Computed values

Compound	Symmetry	Functional	net spin moment [μ_B/atom]
A15 V3Si	Pm-3n	r2SCAN	0.19
monoclinic BaCeSe4	C2/m, no. 12	r2SCAN+rVV10	0.00
orthorhombic Cu2O3	Cmmm, no. 65	r2SCAN	0.28
Pu3Br3Cl4	I-43d	r2SCAN+U	1.70
rhombohedral ScFeCo2	R-3m, no. 166	r2SCAN	1.22
CoP3O9	P-1	r2SCAN+U	0.00
monoclinic Na3Cr2MoO6	C2/m, no. 12	r2SCAN+U	0.25
V2RhPd2	I4/mmm	r2SCAN	0.00
tetragonal TaRuPt2	I4/mmm, no. 139	r2SCAN	0.28
orthorhombic Y3Fe2Ge3	Cmcm, no. 63	r2SCAN	0.00
cubic BaSr7	Fm-3m, no. 225	r2SCAN	0.00
cubic CoPtP	F-43m, no. 216	r2SCAN	0.00
orthorhombic BaCr2S3	Cmcm, no. 63	r2SCAN	0.00
orthorhombic MgNi2O4	Cmcm, no. 63	r2SCAN+U	0.29
tetragonal TiNiAl2	P4/mmm, no. 123	r2SCAN	0.00
orthorhombic LaCo5Zn7	Imm2, no. 44	r2SCAN	0.55